Simulation summary

Within HSE06-D3(BJ)//r2SCAN+rVV10, a neutral Te atom on Si's site in clean Si(001)-2×1, strained by +1.5% in its plane (2.44 nm² cell) (remark: r2SCAN+rVV10 missed its lab check; its electronic state is in doubt; may include the trapping of the dopant's carrier) is found to have a segregation energy from the ninth atomic layer to the second atomic layer (negative if favourable) of -1.40 eV, a segregation energy from the ninth atomic layer to the third atomic layer (between the dimer rows) (negative if favourable) of -0.81 eV, a segregation energy from the ninth atomic layer to the third atomic layer (under a dimer row) (negative if favourable) of -0.77 eV, a segregation energy from the ninth atomic layer to the fourth atomic layer (between the dimer rows) (negative if favourable) of -0.74 eV and a segregation energy from the ninth atomic layer to the sixth atomic layer (negative if favourable) of -0.44 eV.